Relaxed structures from a DFT study of Ga at the coincidence interface of Cu(111) with O-terminated α-quartz SiO2(0001)

They can include metastable forms and reference structures, such as a clean host or a free molecule. Learned potentials proposed many of the starting structures, and made any amorphous part.

A periodic cell (Cu86GaO36Si15), relaxed in r2SCAN with the first 21 atoms held:
138
Lattice="7.585 4.3792 0 -7.585 4.3792 0 0.9284 1.6236 25.1475" pbc="T T T"
Si -5.202 5.273 21.644
Si -0.145 5.273 21.644
Si 4.911 5.273 21.644
O -0.626 3.957 22.442
O 4.431 3.957 22.442
O 1.903 8.336 22.442
O -5.014 6.44 22.781
O 0.042 6.44 22.781
O 5.099 6.44 22.781
Cu -2.304 3.803 23.806
Cu 2.752 3.803 23.806
Cu 0.224 8.182 23.806
Cu 0.218 3.717 24.172
Cu -6.228 5.935 24.248
Cu -3.625 5.899 24.156
Cu -1.172 5.935 24.248
Cu 1.432 5.899 24.156
Cu 3.885 5.936 24.248
Cu 6.489 5.899 24.156
Cu -2.31 8.096 24.172
Cu 2.747 8.097 24.172
Cu -2.051 1.407 1.007
Cu 0.506 1.425 1.019
Cu -3.323 3.567 0.988
Cu 1.734 3.567 0.988
Cu -4.579 5.786 1.006
Cu -2.022 5.804 1.021
Cu 0.478 5.785 1.007
Cu 3.033 5.803 1.022
Cu -0.794 7.946 0.989
Cu -5.831 3.579 1.072
Cu -0.775 3.579 1.073
Cu 4.283 3.579 1.073
Cu -2.06 2.868 3.085
Cu 0.489 2.867 3.105
Cu 2.998 2.867 3.086
Cu -5.839 5.062 3.082
Cu -3.313 5.055 3.072
Cu -0.782 5.062 3.084
Cu 1.744 5.053 3.072
Cu 4.275 5.062 3.084
Cu 6.802 5.055 3.071
Cu -2.039 7.248 3.107
Cu 0.471 7.247 3.085
Cu 3.016 7.248 3.106
Cu -0.797 2.144 5.141
Cu -2.056 4.336 5.142
Cu 3.003 4.333 5.142
Cu -3.32 6.523 5.144
Cu 1.735 6.517 5.141
Cu 0.474 8.713 5.142
Cu 1.743 2.141 5.162
Cu -4.582 4.338 5.157
Cu 0.476 4.336 5.154
Cu 5.534 4.339 5.155
Cu -0.783 6.522 5.162
Cu 4.27 6.522 5.161
Cu 0.46 1.42 7.192
Cu -3.307 3.608 7.226
Cu -0.797 3.607 7.202
Cu 1.746 3.616 7.225
Cu 4.264 3.608 7.204
Cu -4.569 5.805 7.233
Cu -2.055 5.794 7.204
Cu 0.477 5.792 7.238
Cu 3.001 5.791 7.202
Cu 5.53 5.801 7.238
Cu -0.79 7.985 7.227
Cu 1.732 7.971 7.195
Cu 0.448 2.888 9.249
Cu -2.04 2.889 9.329
Cu 3.027 2.902 9.333
Ga -5.884 5.05 9.272
Cu -3.29 5.087 9.331
Cu -0.821 5.055 9.265
Cu 1.751 5.085 9.324
Cu 4.235 5.058 9.265
Cu 6.786 5.087 9.324
Cu 0.479 7.248 9.329
Cu 2.991 7.24 9.251
Cu -2.074 7.252 9.25
Cu 1.709 2.126 11.245
Cu -4.622 4.346 11.247
Cu 5.476 4.347 11.229
Cu 0.423 4.353 11.229
Cu -0.827 6.49 11.231
Cu 4.239 6.492 11.232
Cu -2.092 4.319 11.445
Cu 2.962 4.324 11.442
Cu -0.816 2.156 11.472
Cu -3.336 6.538 11.478
Cu 1.716 6.529 11.473
Cu 0.425 8.694 11.461
Cu 1.047 3.247 13.323
Cu -1.485 7.622 13.32
Cu 3.585 7.62 13.327
O -2.436 4.151 13.438
O 2.614 4.153 13.434
O 0.085 8.526 13.439
O -0.504 2.311 13.501
O -3.04 6.692 13.507
O 2.025 6.696 13.501
Si -2.653 5.415 14.422
Si 2.403 5.417 14.418
Si 7.46 5.414 14.421
O 1.255 1.393 15.202
O -1.275 5.778 15.204
O 3.782 5.776 15.201
O -3.808 5.045 15.498
O 1.247 5.05 15.494
O 6.304 5.051 15.497
Si -5.2 5.318 16.269
Si -0.144 5.32 16.269
Si 4.912 5.32 16.268
O -0.597 3.939 16.963
O 4.459 3.94 16.964
O 1.931 8.318 16.966
O -5.019 6.504 17.341
O 0.038 6.503 17.343
O 5.093 6.506 17.341
Si -1.553 3.227 18.062
Si 3.504 3.227 18.063
Si 0.975 7.606 18.064
O -2.506 4.341 18.73
O 2.549 4.341 18.73
O 0.021 8.719 18.731
O -0.614 2.502 19.152
O -3.142 6.882 19.152
O 1.915 6.881 19.154
Si -2.665 5.503 19.852
Si 2.392 5.502 19.852
Si 7.448 5.503 19.852
O -6.289 5.757 20.544
O -1.232 5.758 20.544
O 3.824 5.757 20.543
O -3.771 5.027 20.92
O 1.286 5.026 20.921
O 6.342 5.027 20.921

A slab (Cu86GaO36Si15), relaxed in r2SCAN with the first 21 atoms held:
138
Lattice="7.585 4.3792 0 -7.585 4.3792 0 0 0 38.24" pbc="T T F"
Si -5.202 5.273 15.037
Si -0.145 5.273 15.037
Si 4.911 5.273 15.037
O -5.682 3.957 15.834
O -0.626 3.957 15.834
O 4.431 3.957 15.834
O -2.486 2.061 16.173
O 2.571 2.061 16.173
O 0.042 6.44 16.173
Cu -2.304 3.803 17.198
Cu 2.752 3.803 17.198
Cu 0.224 8.182 17.198
Cu -1.096 1.52 17.548
Cu -3.625 5.899 17.548
Cu 1.432 5.899 17.548
Cu 1.357 1.556 17.64
Cu -4.838 3.718 17.564
Cu 0.218 3.717 17.564
Cu 5.275 3.717 17.564
Cu -1.172 5.935 17.64
Cu 3.885 5.936 17.64
O -0.528 1.844 6.502
O -3.055 6.231 6.505
O 1.999 6.225 6.503
O -0.758 3.024 7.578
O 4.3 3.027 7.585
O 1.769 7.404 7.58
Si -0.221 1.568 8.066
Si -2.749 5.948 8.068
Si 2.307 5.947 8.068
O 1.271 1.401 8.598
O -1.257 5.778 8.599
O 3.8 5.782 8.6
O -3.754 5.071 8.973
O 1.303 5.069 8.974
O 6.359 5.071 8.973
Si -5.202 5.306 9.664
Si -0.145 5.304 9.664
Si 4.911 5.306 9.664
O -5.661 3.917 10.356
O -0.603 3.916 10.357
O 4.453 3.917 10.356
O -2.516 2.097 10.775
O 2.541 2.098 10.774
O 0.012 6.476 10.774
Si -1.568 3.215 11.455
Si 3.488 3.215 11.454
Si 0.959 7.594 11.454
O -2.507 4.34 12.131
O 2.549 4.34 12.132
O 0.02 8.718 12.131
O -0.624 2.504 12.559
O -3.152 6.884 12.557
O 1.904 6.883 12.557
Si -0.14 1.124 13.243
Si -2.668 5.504 13.243
Si 2.389 5.504 13.243
O -1.239 5.76 13.95
O 3.817 5.76 13.95
O 1.289 1.38 13.95
O -3.767 5.027 14.327
O 1.29 5.027 14.327
O 6.346 5.026 14.327
Cu 0.138 0.809 19.53
Cu -2.39 5.189 19.531
Cu 2.666 5.188 19.531
Cu -3.617 3.045 19.562
Cu -1.117 3.028 19.552
Cu 1.436 3.044 19.563
Cu 3.94 3.026 19.551
Cu -4.899 5.201 19.614
Cu 0.159 5.199 19.617
Cu 5.213 5.199 19.614
Cu -1.09 7.425 19.562
Cu 1.411 7.406 19.55
Cu -2.373 2.299 21.627
Cu 0.153 2.291 21.619
Cu 2.682 2.299 21.627
Cu -6.178 4.484 21.627
Cu -3.632 4.485 21.645
Cu -1.122 4.484 21.63
Cu 1.428 4.484 21.65
Cu 3.935 4.482 21.631
Cu 6.48 4.487 21.649
Cu -2.373 6.672 21.617
Cu 0.154 6.677 21.626
Cu 2.682 6.672 21.615
Cu -1.108 1.572 23.703
Cu 1.423 1.568 23.692
Cu -4.9 3.757 23.687
Cu -2.368 3.757 23.701
Cu 0.156 3.757 23.688
Cu 2.69 3.753 23.71
Cu 5.213 3.756 23.693
Cu -1.104 5.948 23.699
Cu 1.423 5.95 23.695
Cu 3.951 5.947 23.689
Cu -3.633 5.951 23.692
Cu 0.16 8.134 23.699
Cu 0.155 0.837 25.759
Cu -3.636 3.026 25.753
Cu -1.108 3.03 25.766
Cu 1.418 3.024 25.76
Cu 3.951 3.023 25.771
Cu -4.9 5.219 25.754
Cu -2.372 5.219 25.76
Cu 0.159 5.216 25.763
Cu 2.687 5.217 25.761
Cu 5.208 5.216 25.766
Cu -1.107 7.41 25.765
Cu 1.42 7.406 25.758
Cu -2.364 2.303 27.834
Cu 0.161 2.303 27.825
Cu 2.684 2.302 27.833
Cu -6.161 4.495 27.813
Cu -3.625 4.489 27.811
Cu -1.101 4.491 27.825
Cu 1.424 4.487 27.823
Cu 3.949 4.482 27.828
Cu 6.478 4.497 27.826
Cu -2.357 6.678 27.825
Cu 0.161 6.675 27.832
Cu 2.687 6.675 27.813
Cu -4.895 3.764 29.809
Cu -1.084 1.555 29.916
Cu 1.423 1.604 29.913
Cu -2.34 3.748 29.915
Cu 2.696 3.784 29.919
Cu 5.219 3.76 29.872
Cu -1.125 5.944 29.919
Cu 1.403 5.934 29.91
Cu 3.988 5.917 29.867
Cu -3.619 5.998 29.862
Cu 0.119 8.128 29.866
Ga 0.161 3.76 30.075
Cu -6.145 4.413 31.754
Cu -3.715 4.537 31.754
Cu 2.764 6.745 31.753

A slab (Cu86GaO36Si15), relaxed in r2SCAN with the first 21 atoms held:
138
Lattice="7.585 4.3792 0 -7.585 4.3792 0 0 0 38.24" pbc="T T F"
Si -5.202 5.273 15.037
Si -0.145 5.273 15.037
Si 4.911 5.273 15.037
O -5.682 3.957 15.834
O -0.626 3.957 15.834
O 4.431 3.957 15.834
O -2.486 2.061 16.173
O 2.571 2.061 16.173
O 0.042 6.44 16.173
Cu -2.304 3.803 17.198
Cu 2.752 3.803 17.198
Cu 0.224 8.182 17.198
Cu -1.096 1.52 17.548
Cu -3.625 5.899 17.548
Cu 1.432 5.899 17.548
Cu 1.357 1.556 17.64
Cu -4.838 3.718 17.564
Cu 0.218 3.717 17.564
Cu 5.275 3.717 17.564
Cu -1.172 5.935 17.64
Cu 3.885 5.936 17.64
O -0.529 1.845 6.503
O -3.055 6.229 6.505
O 2 6.225 6.504
O -0.758 3.024 7.58
O 4.3 3.027 7.583
O 1.77 7.403 7.581
Si -0.22 1.568 8.068
Si -2.748 5.948 8.069
Si 2.308 5.947 8.068
O 1.272 1.401 8.599
O -1.256 5.779 8.6
O 3.8 5.781 8.599
O -3.754 5.071 8.974
O 1.304 5.07 8.975
O 6.36 5.071 8.975
Si -5.202 5.306 9.664
Si -0.144 5.305 9.665
Si 4.912 5.306 9.664
O -5.66 3.918 10.357
O -0.603 3.916 10.357
O 4.453 3.917 10.357
O -2.516 2.098 10.775
O 2.54 2.098 10.774
O 0.013 6.477 10.774
Si -1.569 3.215 11.455
Si 3.488 3.216 11.454
Si 0.96 7.595 11.454
O -2.507 4.34 12.131
O 2.549 4.34 12.132
O 0.021 8.719 12.132
O -0.624 2.504 12.559
O -3.152 6.884 12.558
O 1.904 6.884 12.558
Si -0.14 1.125 13.243
Si -2.668 5.505 13.243
Si 2.389 5.505 13.243
O -1.239 5.76 13.95
O 3.818 5.761 13.95
O 1.289 1.381 13.95
O -3.767 5.027 14.327
O 1.29 5.027 14.328
O 6.346 5.026 14.327
Cu 0.138 0.809 19.53
Cu -2.39 5.189 19.531
Cu 2.666 5.188 19.53
Cu -3.617 3.045 19.562
Cu -1.116 3.027 19.551
Cu 1.437 3.044 19.562
Cu 3.94 3.026 19.552
Cu -4.898 5.2 19.615
Cu 0.159 5.199 19.617
Cu 5.213 5.199 19.614
Cu -1.09 7.425 19.564
Cu 1.411 7.406 19.551
Cu -2.374 2.297 21.628
Cu 0.153 2.291 21.621
Cu 2.681 2.299 21.628
Cu -6.178 4.484 21.628
Cu -3.631 4.485 21.645
Cu -1.12 4.483 21.63
Cu 1.427 4.483 21.649
Cu 3.935 4.483 21.633
Cu 6.48 4.487 21.649
Cu -2.374 6.671 21.618
Cu 0.154 6.677 21.627
Cu 2.683 6.671 21.616
Cu -1.108 1.57 23.702
Cu 1.423 1.567 23.695
Cu -4.898 3.757 23.686
Cu -2.367 3.755 23.701
Cu 0.156 3.756 23.692
Cu 2.688 3.753 23.71
Cu 5.213 3.756 23.693
Cu -1.103 5.947 23.697
Cu 1.423 5.949 23.694
Cu 3.951 5.946 23.695
Cu -3.633 5.95 23.694
Cu 0.161 8.135 23.701
Cu 0.155 0.84 25.764
Cu -3.634 3.025 25.757
Cu -1.109 3.026 25.768
Cu 1.417 3.023 25.767
Cu 3.949 3.025 25.769
Cu -4.9 5.218 25.758
Cu -2.37 5.218 25.756
Cu 0.161 5.216 25.763
Cu 2.686 5.214 25.764
Cu 5.209 5.215 25.769
Cu -1.106 7.409 25.762
Cu 1.424 7.406 25.754
Cu -2.365 2.301 27.84
Cu 0.158 2.303 27.833
Cu 2.691 2.3 27.839
Cu -6.164 4.487 27.815
Cu -3.625 4.491 27.811
Cu -1.102 4.496 27.819
Cu 1.429 4.485 27.827
Cu 3.956 4.484 27.833
Cu 6.481 4.492 27.827
Cu -2.359 6.676 27.819
Cu 0.161 6.678 27.827
Cu 2.686 6.675 27.816
Cu -4.894 3.762 29.811
Cu -1.082 1.558 29.903
Cu 1.415 1.609 29.883
Cu -2.328 3.741 29.894
Cu 0.164 3.758 29.885
Cu 2.69 3.784 29.904
Cu 5.218 3.763 29.885
Cu 1.397 5.924 29.902
Cu 3.983 5.921 29.884
Cu -3.627 5.993 29.889
Cu 0.125 8.127 29.904
Ga -1.126 5.935 30.116
Cu -6.094 4.483 31.757
Cu -3.664 4.477 31.761
Cu 2.715 6.745 31.756

A slab (Cu86GaO36Si15), relaxed in r2SCAN with the first 21 atoms held:
138
Lattice="7.585 4.3792 0 -7.585 4.3792 0 0 0 38.24" pbc="T T F"
Si -5.202 5.273 15.037
Si -0.145 5.273 15.037
Si 4.911 5.273 15.037
O -5.682 3.957 15.834
O -0.626 3.957 15.834
O 4.431 3.957 15.834
O -2.486 2.061 16.173
O 2.571 2.061 16.173
O 0.042 6.44 16.173
Cu -2.304 3.803 17.198
Cu 2.752 3.803 17.198
Cu 0.224 8.182 17.198
Cu -1.096 1.52 17.548
Cu -3.625 5.899 17.548
Cu 1.432 5.899 17.548
Cu 1.357 1.556 17.64
Cu -4.838 3.718 17.564
Cu 0.218 3.717 17.564
Cu 5.275 3.717 17.564
Cu -1.172 5.935 17.64
Cu 3.885 5.936 17.64
O -0.529 1.844 6.507
O -3.057 6.228 6.507
O 1.999 6.227 6.507
O -0.757 3.023 7.583
O 4.3 3.028 7.583
O 1.771 7.406 7.582
Si -0.22 1.567 8.071
Si 2.309 5.95 8.072
Si -2.747 5.95 8.071
O 1.273 1.401 8.601
O -1.254 5.782 8.6
O 3.802 5.784 8.602
O -3.751 5.074 8.98
O 1.306 5.074 8.98
O 6.362 5.07 8.98
Si -5.201 5.306 9.667
Si -0.145 5.307 9.667
Si 4.912 5.306 9.667
O -5.659 3.916 10.357
O -0.604 3.917 10.356
O 4.451 3.917 10.357
O -2.515 2.097 10.779
O 2.539 2.098 10.779
O 0.01 6.478 10.778
Si -1.569 3.217 11.456
Si 3.487 3.216 11.456
Si 0.959 7.596 11.456
O -2.507 4.343 12.129
O 2.549 4.343 12.13
O 0.021 8.723 12.13
O -0.623 2.508 12.56
O -3.152 6.886 12.559
O 1.903 6.886 12.56
Si -0.14 1.127 13.243
Si -2.668 5.506 13.243
Si 2.389 5.506 13.243
O 1.289 1.381 13.95
O -1.239 5.76 13.949
O 3.818 5.761 13.95
O -3.768 5.026 14.325
O 1.289 5.026 14.326
O 6.345 5.027 14.326
Cu 0.137 0.806 19.528
Cu -2.391 5.187 19.53
Cu 2.665 5.186 19.528
Cu -3.62 3.043 19.566
Cu -1.118 3.026 19.551
Cu 1.436 3.043 19.562
Cu 3.938 3.024 19.552
Cu -4.9 5.198 19.615
Cu 0.158 5.198 19.618
Cu 5.213 5.197 19.615
Cu -1.092 7.423 19.564
Cu 1.41 7.405 19.551
Cu -2.375 2.295 21.63
Cu 0.152 2.288 21.618
Cu 2.68 2.296 21.628
Cu -6.179 4.481 21.631
Cu -3.633 4.483 21.649
Cu -1.122 4.482 21.631
Cu 3.932 4.48 21.632
Cu 6.481 4.485 21.649
Cu -2.375 6.668 21.619
Cu 0.153 6.676 21.628
Cu 2.679 6.667 21.619
Cu 1.426 4.481 21.65
Cu -1.11 1.568 23.706
Cu 1.418 1.565 23.696
Cu 2.686 3.746 23.708
Cu -4.904 3.753 23.688
Cu -2.37 3.753 23.704
Cu 0.153 3.753 23.69
Cu 5.21 3.753 23.69
Cu -3.637 5.948 23.7
Cu -1.104 5.945 23.696
Cu 1.417 5.946 23.701
Cu 3.947 5.941 23.693
Cu 0.155 8.133 23.706
Cu 0.154 0.837 25.77
Cu -3.636 3.022 25.75
Cu -1.108 3.028 25.773
Cu 1.416 3.022 25.767
Cu 3.951 3.026 25.775
Cu -4.903 5.217 25.757
Cu -2.364 5.219 25.756
Cu 0.155 5.21 25.772
Cu 2.684 5.205 25.755
Cu 5.209 5.212 25.769
Cu -1.109 7.407 25.767
Cu 1.417 7.405 25.761
Cu -2.369 2.297 27.84
Cu 0.156 2.298 27.834
Cu 2.685 2.3 27.84
Cu -6.161 4.487 27.824
Cu -3.621 4.49 27.79
Cu -1.106 4.492 27.837
Cu 1.425 4.481 27.83
Cu 3.948 4.484 27.838
Cu 6.48 4.489 27.832
Cu -2.364 6.677 27.829
Cu 0.157 6.677 27.838
Cu 2.692 6.663 27.791
Cu -4.865 3.738 29.785
Cu -1.096 1.562 29.903
Cu 1.411 1.6 29.906
Cu -2.338 3.749 29.896
Cu 0.157 3.76 29.877
Cu 2.684 3.774 29.907
Cu 5.212 3.756 29.875
Cu -1.121 5.941 29.905
Cu 1.402 5.924 29.881
Cu 3.973 5.922 29.896
Cu -3.625 5.977 29.88
Cu 0.128 8.129 29.907
Cu -3.688 4.475 31.775
Cu 2.677 6.737 31.774
Ga -6.146 4.484 31.869

A slab (Cu87GaO36Si15), relaxed in r2SCAN with the first 21 atoms held:
139
Lattice="7.585 4.3792 0 -7.585 4.3792 0 0 0 38.24" pbc="T T F"
Si -5.202 5.273 15.037
Si -0.145 5.273 15.037
Si 4.911 5.273 15.037
O -5.682 3.957 15.834
O -0.626 3.957 15.834
O 4.431 3.957 15.834
O -2.486 2.061 16.173
O 2.571 2.061 16.173
O 0.042 6.44 16.173
Cu -2.304 3.803 17.198
Cu 2.752 3.803 17.198
Cu 0.224 8.182 17.198
Cu -1.096 1.52 17.548
Cu -3.625 5.899 17.548
Cu 1.432 5.899 17.548
Cu 1.357 1.556 17.64
Cu -4.838 3.718 17.564
Cu 0.218 3.717 17.564
Cu 5.275 3.717 17.564
Cu -1.172 5.935 17.64
Cu 3.885 5.936 17.64
O -0.529 1.845 6.507
O -3.056 6.224 6.508
O 1.999 6.223 6.508
O -0.757 3.024 7.584
O 4.301 3.023 7.586
O 1.77 7.402 7.585
Si -0.22 1.567 8.071
Si -2.747 5.945 8.072
Si 2.309 5.946 8.072
O 1.273 1.4 8.601
O -1.255 5.778 8.603
O 3.801 5.78 8.602
O -3.752 5.069 8.979
O 1.305 5.068 8.979
O 6.361 5.07 8.979
Si -5.201 5.304 9.667
Si -0.144 5.303 9.668
Si 4.912 5.304 9.667
O -5.661 3.916 10.358
O -0.602 3.914 10.359
O 4.453 3.916 10.358
O -2.517 2.097 10.777
O 2.54 2.097 10.777
O 0.012 6.475 10.778
Si -1.569 3.215 11.457
Si 3.487 3.215 11.456
Si 0.959 7.594 11.456
O -2.507 4.341 12.131
O 2.548 4.341 12.131
O 0.02 8.719 12.131
O -0.625 2.505 12.561
O -3.153 6.885 12.56
O 1.904 6.885 12.56
Si -0.14 1.125 13.244
Si -2.668 5.505 13.244
Si 2.389 5.505 13.243
O 1.289 1.38 13.949
O -1.238 5.76 13.949
O 3.818 5.76 13.949
O -3.767 5.026 14.327
O 1.29 5.026 14.328
O 6.346 5.025 14.328
Cu 0.139 0.81 19.531
Cu -2.39 5.189 19.53
Cu 2.666 5.189 19.531
Cu 1.41 7.407 19.55
Cu -3.617 3.046 19.563
Cu -1.116 3.029 19.552
Cu 1.44 3.046 19.56
Cu 3.941 3.026 19.553
Cu -4.899 5.202 19.616
Cu 0.159 5.2 19.615
Cu 5.215 5.201 19.613
Cu -1.089 7.426 19.562
Cu -2.374 2.299 21.629
Cu 0.155 2.294 21.619
Cu 2.682 2.3 21.629
Cu -6.178 4.484 21.627
Cu -3.63 4.487 21.646
Cu -1.12 4.486 21.63
Cu 3.937 4.484 21.631
Cu 6.48 4.487 21.649
Cu -2.372 6.672 21.617
Cu 0.154 6.679 21.627
Cu 2.681 6.672 21.615
Cu 1.425 4.484 21.65
Cu -1.108 1.575 23.703
Cu 1.423 1.566 23.69
Cu -4.9 3.759 23.685
Cu -2.365 3.759 23.703
Cu 0.154 3.759 23.695
Cu 2.69 3.754 23.711
Cu 5.212 3.756 23.694
Cu -1.102 5.95 23.697
Cu 1.421 5.95 23.695
Cu 3.948 5.95 23.69
Cu -3.631 5.954 23.695
Cu 0.158 8.136 23.702
Cu 0.156 0.843 25.761
Cu -3.631 3.031 25.751
Cu -1.107 3.034 25.779
Cu 1.419 3.02 25.758
Cu 3.954 3.027 25.78
Cu -4.895 5.223 25.751
Cu -2.361 5.226 25.76
Cu 0.159 5.219 25.768
Cu 2.686 5.217 25.762
Cu 5.205 5.223 25.758
Cu -1.107 7.41 25.766
Cu 1.423 7.409 25.752
Cu -2.37 2.307 27.839
Cu 0.16 2.303 27.84
Cu 2.691 2.3 27.838
Cu -6.156 4.496 27.804
Cu -3.616 4.501 27.796
Cu -1.098 4.504 27.845
Cu 1.43 4.473 27.809
Cu 3.953 4.492 27.84
Cu 6.467 4.505 27.808
Cu -2.353 6.681 27.845
Cu 0.163 6.683 27.833
Cu 2.694 6.684 27.805
Cu -4.877 3.777 29.805
Cu 1.441 5.888 29.841
Cu 0.112 8.193 29.84
Cu -1.097 1.586 29.903
Cu 1.422 1.606 29.9
Cu -2.339 3.753 29.89
Cu 0.166 3.761 29.892
Cu 2.702 3.765 29.905
Cu 5.218 3.771 29.892
Cu 3.977 5.936 29.901
Cu -3.627 5.986 29.885
Cu -1.129 5.939 29.966
Cu -6.132 4.465 31.804
Cu -3.681 4.475 31.768
Ga 0.211 6.721 31.85
Cu 2.676 6.732 31.802
